Computed values

| compound | symmetry | system | method | remark | lowest principal value of the saddle's elastic dipole less the ground state's orientation average (positive if it expands the crystal) [eV] | middle principal value of the saddle's elastic dipole less the ground state's orientation average (positive if it expands the crystal) [eV] | highest principal value of the saddle's elastic dipole less the ground state's orientation average (positive if it expands the crystal) [eV] |
|---|---|---|---|---|---|---|---|
| ZB InP | - | diffusion of interstitial S, path: the lowest for long-range travel, charge 0 | PBEsol | the same calculation in r2SCAN missed its lab check | -3.0 | 3.0 | 3.5 |
| alpha-quartz GeO₂ | P3₁21 | diffusion of interstitial Ar, path: the lowest for long-range travel along one line, charge 0 | PBEsol | not checked against measurements | -6.2 | 1.4 | 5.7 |
| cubic Sc₂O₃ | - | diffusion of Sc-site Al via Sc vacancies, path: the lowest for long-range travel, charge -3 | r2SCAN | a rival form or path lies close; the pair may not be bound; not checked against measurements | -8.6 | 0.7 | 9.0 |
| theta-Al₂O₃ | - | diffusion of interstitial Mo, path: the lowest for long-range travel along one line, charge +2 | r2SCAN | a rival form or path lies close; the supercell may bias an open shell's anisotropy; not checked against measurements | -28.0 | 7.4 | 24.4 |